First-principles data

the gas-phase dissociative electron attachment e⁻ + PF2Cl → PF2⁻ + Cl | PBE0-D3(BJ)//ωB97X-D3(BJ) (remark: not checked against measurements) | 0 K thermochemical limit for the reaction 3.02 eV